Simulation summary

Ni3Mo (R-3m), keeping the MoPd3 lattice by r²SCAN (remark: doubtful: two programs disagree under PBEsol) -> spin polarization around the Fermi energy -51.70 %, maximum spin magnetic moment on a single atom 0.907 μB
ordered AlGaS2.5Se0.5 (C2) by PBEsol -> harmonic average of the effective mass of holes over crystal directions 0.610 m_0
Mg2C (Fm-3m) by PET-OMAD-S (machine-learned potential) -> modulus of rigidity (Hill average) 75.84 GPa, Hill-averaged Young's modulus 180.0 GPa, elastic tensor component C11 276.4 GPa, elastic tensor component C12 5.57 GPa, elastic tensor component C44 50.37 GPa, Poisson's ratio (Hill) 0.187
TiSe5 (Cmcm), under biaxial strain of -1.2% in the (010) plane by mBEEF -> reflectance R at λ = 589 nm 48.67 %, optical constant n at 589 nm 2.436, optical constant n at 193 nm 0.998, optical constant k at λ = 193 nm 1.572
SnGe11 (C222) by r²SCAN -> average DOS within approximately ±0.4 eV of the Fermi level 0.027 states/eV per atom
Zn2MgCa3N2Sb2 (Pm) by PET-OMat-S (machine-learned potential) (remark: without LO-TO splitting) -> top zone-centre optical mode 577 1/cm
CSe2 (P63/mmc) by LDA -> average DOS within approximately ±0.2 eV of the Fermi level 0.574 states/eV per atom, E − E(Cmce) 660.6 meV/atom
LaYO3 (lanthanum yttrium oxide) (R-3), (11-20)-plane biaxial strain: +1.5%, cell clamped out of plane by r²SCAN (remark: doubtful) -> harmonic average of the effective mass of holes over crystal directions 1.574 m_0
PdZrSi (P63mc) by HSEsol -> average DOS within approximately ±0.2 eV of the Fermi level 0.199 states/eV per atom
Al3Cu8CoTi4 (P4/mmm), external pressure of 8 GPa by PBEsol -> net magnetic moment μ 0.2 μB/atom
BiAg4Au5 (P3m1) by HSE06 (remark: doubtful: it includes the strain energy of another functional's geometry) -> formation energy from the elements 0.1 eV atom⁻¹
MnScBr5 (C2/c) by HISS -> maximum spin magnetic moment on a single atom 4.615 μB
Zn4BeMgS6 (Cm), +2% strain applied along the [100] axis by G0W0+BSE -> BSE refractive index at 589 nm 2.412
SnAg2Cl6 (R-3), (0001)-plane biaxial strain: -3%, cell clamped out of plane by mTASK (remark: doubtful) -> harmonic average of the effective mass of holes over crystal directions 2.268 m_0
SnTa2HfSe8 (P2/m) by r2SCAN+rVV10 -> unit-cell parameter a 8.937 Å, lattice constant b 3.652 Å, lattice parameter c 9.126 Å, density 7.215 g/cc, average distance from each atom to its closest neighbor 2.599 Å, lattice angle β of the conventional cell 94.17 degrees
ordered Sr0.5Ca0.5Bi2O4 (Cm) by LDA (remark: doubtful) -> harmonic average of the effective mass of holes over crystal directions 1.899 m_0
Al3CuAgNi3 (Pmm2) by PBEsol -> average DOS within approximately ±0.2 eV of the Fermi level 0.466 states/eV per atom
CoV7 (I4/mmm) by MACE-MPA-0 (machine-learned potential) -> modulus of rigidity (Hill average) 54.28 GPa, Hill-averaged Young's modulus 149.7 GPa, elastic tensor component C11 273.1 GPa, elastic tensor component C12 185.1 GPa, elastic tensor component C13 157.6 GPa, elastic tensor component C33 298.3 GPa
WZrGe (P4/nmm) by LDA (remark: doubtful: it includes the strain energy of another functional's geometry) -> formation energy from the elements -0.5 eV atom⁻¹
alpha-boron (R-3m), under biaxial strain of +0.8% in the (11-20) plane by r²SCAN -> theoretical energy gap 1.5 eV [experimental value: unstrained B (β-B, R-3m): band gap 1.5 eV]
Mo2CoAl3 (R-3m) by SevenNet-l3i5 (machine-learned potential) -> formation energy from the elements -0.3 eV atom⁻¹
AgCuSb2Se4 (Pmn21) by r²SCAN -> density 5.928 g/cc, average distance from each atom to its closest neighbor 2.506 Å, unit-cell parameter a 4.033 Å, lattice constant b 6.500 Å, lattice parameter c 15.62 Å, average distance from the Se site to its first coordination shell 2.600 Å
PdPt2IrSi4 (Pm), (010)-plane biaxial strain: +2%, cell clamped out of plane by WC -> average DOS within approximately ±0.2 eV of the Fermi level 0.246 states/eV per atom
AgRbC2 (P4/mmm) by HSE06 -> bulk modulus B0 27 GPa
Sc2Ba2O5 (C2/m) by LDA (remark: doubtful) -> harmonic average of the effective mass of holes over crystal directions 2.181 m_0
NiIr2Ti (I-4m2) by PBEsol -> average DOS within approximately ±0.2 eV of the Fermi level 1.061 states/eV per atom, average Fermi velocity 2.346 10⁵ m/s
Al3NiCu2 (P4/mmm) by PBEsol (remark: doubtful: two programs disagree under PBEsol) -> optical constant n at 589 nm 2.704, optical constant n at 193 nm 1.154
In2Ga3As2Sb3 (Imm2) by r²SCAN -> formation energy from the elements -0.3 eV atom⁻¹
In3AsSb2 (P-3m1), -1.6% strain applied along the [0001] axis by r²SCAN -> mean ε_trans 0.589 %
VSnS2Se2 (P-3m1) by LDA -> net magnetic moment μ 0.1 μB/atom
Ba3ScFe2O9 (P-3m1) by PBEsol -> net magnetic moment μ 0.4 μB/atom
SnHf2Se6 (C2/m), keeping the Hf2TiSe6 lattice by HSE06 -> theoretical direct band gap 1.202 eV